First-principles data

At the harmonic transition-state theory on rev-vdW-DF2 level, the reaction RhCp(CO)2* + O* → Rh(CO)2* + cyclo[CH(O)CHCHCHCH]* on Rh(211) (remark: this method missed its lab check on barriers; a bond is so stretched that an adsorbate may be little more than its pieces; the barrier may be far too high, as the path may not begin at the reactant's lowest pose) shows a 200 °C forward rate constant per site at unit coverages, log10(k/s⁻¹) of -6.9, a 300 °C forward rate constant per site at unit coverages, log10(k/s⁻¹) of -3.4 and a 400 °C forward rate constant per site at unit coverages, log10(k/s⁻¹) of -0.9.
According to rev-vdW-DF2 on r2SCAN+rVV10 geometries, the reaction Al-O + H2O → Al-OH + H-O of one molecule with one Al-O bond in LaAlO<sub>3</sub> (amorphous) (at a representative 1.78 Å Al–O bond, with the attacked Al coordinated by 4 O, and the leaving O by 2 Al and 1 La at 114° and 122° to that bond) (remark: the same calculation in r2SCAN+rVV10 missed its lab check on reaction energies; a learned potential made the glass; other bonds change too; the search is unsure in glasses with a metal) has a reaction energy relative to the gas-phase molecule and the pristine glass (negative = exothermic) of 0.08 eV.
At the r2SCAN molecular dynamics level, the recoil ejection of O from the surface of ruthenium (10-10) (clean starting surface, added oxygen coverage 2.2 nm⁻²) (outward normal impulse on an outermost oxygen atom bound to the surface via 3 ruthenium neighbors, 0.92 nm² simulation cell at 0 K) (remark: this method missed its lab check on differences between elements' cohesive energies) shows a recoil ejection threshold of 6.15 eV.
At the HSE06 level, interstitial Zr in monoclinic ZrO2 (space group P21/c) (net spin 1 μB at charge +1 and 0 μB at charge 0) (remark: such barriers missed their lab check, and real ones can be far lower) shows an electron capture barrier E<sub>b</sub> (classical, CCD, initial charge state q = +1) of 0.01 eV and an activation barrier for capture of an electron at charge +1, Marcus model of 0.01 eV.